Calculated properties

SiClOH on Si-terminated Mo<sub>3</sub>Si(110); rev-vdW-DF2; shortest bond from adsorbate O to surface Mo: 2.30 Å; shortest bond from adsorbate Si to surface Si: 2.37 Å; shortest bond from adsorbate Si to surface Mo: 2.46 Å; O-H bond length within the adsorbate: 0.98 Å; O-Si bond length within the adsorbate: 1.75 Å; Si-Cl bond length within the adsorbate: 2.08 Å
CH<sub>3</sub>O adsorbate on a Mo/Si-terminated (110) slab of tetragonal MoSi<sub>2</sub>; rev-vdW-DF2; shortest bond from adsorbate O to surface Mo: 1.92 Å; longest C-H bond length within the adsorbate: 1.11 Å; C-O bond length within the adsorbate: 1.40 Å
O<sub>3</sub> on bare beta-Mo<sub>2</sub>N(001), undissociated, 0.69 molecules/nm²; rev-vdW-DF2 (remark: the surface is metastable, as it has a lower form; at best metastable, as a reacted form is lower in r2SCAN+rVV10); shortest bond from adsorbate O to surface Mo: 2.13 Å
MeOH adsorbed on bare Mo(110), coverage 0.89 per nm², intact; r2SCAN+rVV10 (remark: at best metastable, as a reacted form is lower in r2SCAN+rVV10); shortest bond from adsorbate O to surface Mo: 2.25 Å; largest change in C-O bond length on adsorption: 0.024 Å; largest change in O-H bond length on adsorption: 0.008 Å; largest change in C-H bond length on adsorption: -0.005 Å
OH/freestanding 1L-MoS<sub>2</sub> with V_S in the top S plane at a concentration of 1 per 16 sites of that plane, undissociated, 0.72 molecules/nm²; r2SCAN+rVV10; shortest bond from adsorbate O to surface Mo: 2.14 Å; largest change in O-H bond length on adsorption: -0.003 Å